Within r2SCAN, an isolated sheet of SnPtSe4 (+1% biaxial strain in its plane) is found to have an electron affinity χ of 4.75 eV.
zinc blende SiGe was studied in PBEsol, where its Hill-averaged Poisson ratio equals 0.220, its H_V (empirical estimate) equals 8.498 GPa, its longitudinal sound speed in the polycrystalline material equals 6.339 km s⁻¹, its shear sound speed (polycrystalline) equals 3.799 km s⁻¹ and its elastic-constant Debye temperature T_D equals 450.4 K.
B2 MgSc (started as CsCl type) was studied in r2SCAN, where its mean density of states in a window of roughly ±0.4 eV centred on E_F equals 0.975 states/eV per atom.
Within r2SCAN, LaOCl [P4/nmm] is found to have a calculated minimum direct band gap of 4.864 eV.